Calculated properties

Q: What does r2SCAN meta-GGA give for an Al dopant on a Sn site neighboring the O vacancy (Al_Sn–V_O) in cassiterite (SnO2) (in its lowest form at each charge) (remark: not checked against measurements)?
A: The lowest principal value of the defect elastic dipole, q = +1, Fermi energy at the valence-band maximum (expansion positive) is -20.1 eV, the middle eigenvalue of the elastic dipole tensor, charge state +1, E_F at the valence band maximum (positive for lattice expansion) is -8.9 eV and the maximum eigenvalue of the elastic dipole tensor P_ij for q = +1 and E_F = E_VBM (positive = expansive) is 3.3 eV.

Q: What does PBE0-D3(BJ)//ωB97X-D3(BJ) give for the prereactive complex in the gas-phase abstraction reaction of WOF4 with CH3 forming WOF3 and CH3F (doublet) (remark: not checked against measurements; strong spin-orbit coupling is left out)?
A: The relative enthalpy at 298 K (vs. separated reactants) is -26.0 kJ/mol.

Q: What does a collision-limit estimate on ωB97M-V//PBE0-D3(BJ) with Lindemann falloff give for the gas-phase reaction CH3CN → CH2CN + H (remark: not checked against measurements)?
A: The upper bound on the rate constant as log10(k/s⁻¹), 300 °C, 100 Pa N2 is -21.2.

Q: What does r2SCAN meta-GGA give for barium-doped tetragonal HfO2 (space group P42/nmc) with Ba on 3.12% of its cation sites and compensating vacancies on 1.56% of its O sites (clamped to the polar phase's (111) plane at -1% biaxial strain, in its own lowest orientation, one quasi-random Hf31BaO63 cell) (remark: not checked against measurements; the tetragonal cell is distorted, and is tetragonal only on average)?
A: The shortest lattice parameter of the pseudocubic cell is 5.091 Å, the intermediate-length cell edge in the pseudocubic setting is 5.099 Å and the length of the longest pseudocubic cell edge is 5.119 Å.

Q: What does transition-state theory on optB88-vdW//r²SCAN+rVV10 give for the reaction O-H* + HfCp(NMe2)3 → O-Hf(C5H5)(NMe2)2* + HNMe2 (HfCp(NMe2)3 = (cyclopentadienyl)tris(dimethylamido)hafnium) at a full inhibitor layer of 2,2,6,6-tetramethyl-3,5-heptanedione (enol) (bound by Hthd + OH* → C11H19O2* + H2O; 1.7 per nm²) on a-HfO2 with a surface OH coverage of 6.7 per nm² (1.19 nm² cell, gas at 10 Pa) (remark: not checked against measurements; from a constrained structure, not a true saddle; one patch of a glass that a learned potential made; the final products' energy is unknown; with estimated vibrations)?
A: The log10 of net reaction events per site per second at 150 °C, disregarding competing reactions is -48.7, the log10 of net reaction events per site per second at 250 °C, disregarding competing reactions is -40.8 and the log10 of net reaction events per site per second at 350 °C, disregarding competing reactions is -35.4.

Q: What does r²SCAN on HSE06 geometries give for a Zr dopant on a Si site neighboring the O vacancy (Zr_Si–V_O) in α-quartz SiO2 in P3221 (charge -1, spin 1/2, about C1 symmetry, nucleus: O with 2 Si at 1.59 to 1.68 Å, 3.81 Å from the atom with the most spin)?
A: The quadrupolar coupling constant χ of oxygen-17 is -4.78 MHz and the Voronoi spin population of the atom is 0.018 electrons.

Q: What does ωB97M(2)//PBE0-D3(BJ) give for the gas-phase reaction MoF6 + NH3 → MoF5(NH2) + HF (remark: not checked against measurements)?
A: The ΔrH(298 K) is 29.1 kJ/mol.

Task: estimate the transition-state theory on optB88-vdW//r²SCAN+rVV10 result for MoO2Cl2 adsorbed on a full inhibitor layer of diethyl sulfide (bound by Et2S → C2H5S* + C2H5*; 2.2 per nm²), less one molecule per cell, on bare TiN(100) (1.78 nm² cell) (remark: not checked against measurements; with estimated vibrations).
Answer: Arrhenius E_a for molecular desorption at 400 °C 3.96 eV, log10 k_des (k_des in s⁻¹) for desorption of the intact molecule at 250 °C -19.1, log10 k_des (k_des in s⁻¹) for desorption of the intact molecule at 400 °C -10.5 and log10 k_des (k_des in s⁻¹) for desorption of the intact molecule at 550 °C -5.1

Task: estimate the r2SCAN meta-GGA result for an Al dopant on a Zn site neighboring an O interstitial (Al_Zn–O_i) in indium gallium zinc oxide InGaZnO4 in P2/m (Ga and Zn ordered in rows, charge -1, C1 symmetry) (remark: further local modes may be missing).
Answer: average Al–O bond length (2 bonds of the defect Al, 84-site supercell, single k-point) 1.770 Å and total spin magnetic moment 0 μ_B

Q: What does ωB97X-D3(BJ) give for the reactant complex of the gas-phase ligand exchange Nb((CH3)3CN)(N(CH3)2)3 + AlCl3 → Nb((CH3)3CN)(N(CH3)2)2Cl + Al(N(CH3)2)Cl2 (singlet)?
A: The entropy relative to the separated reactants at 298 K and 1 bar is -199.2 J/(mol K) and the Hirshfeld charge of the first reactant fragment is 0.25 e.

Q: What does DD-PBE0 on HSE06 geometries give for the N vacancy (V_N) in Si2N2O in Cmc21 (charge 0, spin 1/2, about C1 symmetry, nucleus: N with 3 Si at 1.71 to 1.72 Å, 4.67 Å from the atom with the most spin) (remark: a lower, rearranged state exists; the state is in doubt)?
A: The a_iso(¹⁴N) is 13.3 MHz, the axial part b of the ¹⁴N hyperfine interaction (A∥ = a_iso + 2b) is 2.73 MHz, the C_Q(¹⁴N) is -1.86 MHz and the Voronoi spin population of the atom is 0.051 electrons.

Task: estimate the RPBE result for Nb grown pseudomorphically on Ag(111) (remark: the same calculation in r2SCAN+rVV10 missed its lab check on wetting).
Answer: film growth energy per atom for ML 1 with unstrained bulk metal as the reference (negative sign = wetting) 1.28 eV, layer-resolved formation energy per atom, ML 2, relative to unstrained bulk metal -0.18 eV, layer-resolved formation energy per atom, ML 3, relative to unstrained bulk metal 0.11 eV, areal energy cost of depositing the first monolayer from the bulk metal (negative if favorable) 2.67 J/m^2, −E_ads per atom for the first monolayer, relative to free atoms (positive = bound) 5.11 eV and energy change per atom on swapping the first monolayer with the substrate's outermost layer -0.62 eV